DFT results

Formula	Functional	Remark	Migration barrier E$_{m}$, [1$\bar{1}$0] direction [eV]	Migration barrier E$_{m}$, [11$\bar{4}$] direction [eV]	Lowest-direction migration energy relative to bulk [eV]	Migration barrier in the easiest direction minus the bulk's, plus the segregation energy [eV]
diffusion of the interstitial H along the Σ9 (221)[1-10] symmetric tilt grain boundary in fluorite CoSi2	RPBE	not checked against measurements	0.59	0.79	0.37	-0.26